Calculated properties

| Compound | Case | Method | Remark | Result |
|---|---|---|---|---|
| P42/nmc-phase Hf0.5Zr0.5O2 whose cation sites are 6.25% Sc and whose O sites are 1.56% vacant, the vacancies compensating the dopant | epitaxially strained to the (001) plane of the polar phase at -3% biaxial strain, in its own lowest-energy orientation, single Hf15Zr15Sc2O63 SQS | HSE06 on r²SCAN+rVV10 geometries | not checked against measurements | calculated bandgap energy (counting any defect levels) 5.52 eV |
| TiO2:Al,H (rutile, 1 Al_Ti + 1 H_i in 8 f.u.) | (001) film, biaxial strain ε = +2%, minimum-energy configuration among those sampled, P1 | r²SCAN+rVV10 | not checked against measurements | calculated bandgap energy 2.54 eV |
| orthorhombic Pca2₁ HfO2 with Si on 6.25% of cation sites, the dopants ordered in consecutive neighbouring cation planes perpendicular to the polar phase's b axis | σ = 0, Hf30Si2O64 supercell | r²SCAN | not checked against measurements | calculated bandgap energy (counting any defect levels) 5.02 eV |
| rocksalt-structured GaN with 25% of its cation sites taken by Zn and 12.5% by Nb | relaxed lattice parameters and positions (zero stress), one Ga30Zn12Nb6N48 SQS, no configurational averaging | HSE06 on r²SCAN+rVV10 geometries | this method missed its lab check | calculated bandgap energy (counting any defect levels) 2.17 eV |
| indium-doped wurtzite AlN (8.33% of cation sites) with dopants only in alternate basal planes | σ = 0, Al44In4N48 supercell | HSE06 on r²SCAN+rVV10 geometries | this method missed its lab check | calculated bandgap energy (counting any defect levels) 4.73 eV |
| zinc blende AlN with Cr on 50% of the cation sites | stress-free, one quasi-random Al24Cr24N48 cell | HSE06 on r²SCAN+rVV10 geometries | this method missed its lab check; an electronic state is unsure; a structure has almost no gap, so the k-mesh may be too coarse | calculated bandgap energy (counting any defect levels) 0.21 eV |
| wurtzite AlN with In on 25% of the cation sites | stress-free, one quasi-random Al36In12N48 cell, uniform polarization reversal through the layered hexagonal structure | HSE06 on r²SCAN+rVV10 geometries | - | calculated bandgap energy (at the transition state) 3.02 eV |
| P42/nmc-phase ZrO2 whose cation sites are 6.25% Nd and whose O sites are 1.56% vacant, the vacancies compensating the dopant | epitaxially strained to the (111) plane of the polar phase at 0% biaxial strain, in its own lowest-energy orientation, single Zr30Nd2O63 SQS | HSE06 on r²SCAN+rVV10 geometries | not checked against measurements; the tetragonal cell is distorted, and is tetragonal only on average; 4f levels left out | calculated bandgap energy (counting any defect levels) 5.53 eV |
| monoclinic P21/c HfO2 with 3.12% cation-site Ba doping and 1.56% of O sites vacant for charge compensation | epitaxially strained to the (001) plane of the polar phase at +3% biaxial strain, in its own lowest-energy orientation, single Hf31BaO63 SQS | HSE06 on r²SCAN+rVV10 geometries | not checked against measurements | calculated bandgap energy (counting any defect levels) 5.65 eV |
| Ge-doped polar orthorhombic Hf0.5Zr0.5O2 (Pca2₁) with Ge on 6.25% of cation sites | (001) film, in-plane biaxial strain +2%, a single quasi-random Hf15Zr15Ge2O64 configuration, best (lowest) unconstrained path found for reversing P in 32 f.u. | HSE06 on r²SCAN+rVV10 geometries | - | calculated bandgap energy (at the transition state) 5.60 eV |
| (In, Cl) co-doped rutile TiO2 with 1 In replacing Ti and 1 Cl replacing O in 8 formula units | lowest-energy configuration in the search, zero-stress geometry, symmetry Cm | DD-PBE0 on r²SCAN+rVV10 geometries | not checked against measurements | calculated bandgap energy 3.39 eV |
| α-PbO2-type TiO2 with 3 Sn for Ti in 8 formula units | one quasi-random cell, stress-free, space group P1 | HSE06 on r²SCAN+rVV10 geometries | not checked against measurements; the α-PbO2-type cell's phonons weren't tested | calculated bandgap energy 4.38 eV |
| monoclinic P21/c Hf0.5Zr0.5O2 with 12.5% cation-site Gd doping and 3.12% of O sites vacant for charge compensation | epitaxially strained to the (111) plane of the polar phase at +2% biaxial strain, in its own lowest-energy orientation, single Hf14Zr14Gd4O62 SQS | HSE06 on r²SCAN+rVV10 geometries | not checked against measurements; 4f levels left out | calculated bandgap energy (counting any defect levels) 5.19 eV |
| a 5-layer stack of BN in Ab Bc Ca Ab Bc stacking | sites lettered from the bottom, anions in capitals | DFT-LDA | not checked against measurements | calculated bandgap energy 3.74 eV |
| Sn-doped m-ZrO2 (space group P21/c), 3.12 cat.% Sn, with uncompensated O vacancies at 1.56% of O sites | relaxed lattice parameters and positions (zero stress), one Zr31SnO63 SQS, no configurational averaging | r²SCAN+rVV10 | not checked against measurements | calculated bandgap energy (counting any defect levels) 2.73 eV |
| magnesium- and zirconium-codoped wurtzite GaN, with 8.33% and 8.33% of cation sites occupied, respectively | unstressed, one Ga40Mg4Zr4N48 SQS, uniform polarity inversion across the flat-layer hexagonal state | HSE06 on r²SCAN+rVV10 geometries | - | calculated bandgap energy (at the transition state) 2.56 eV |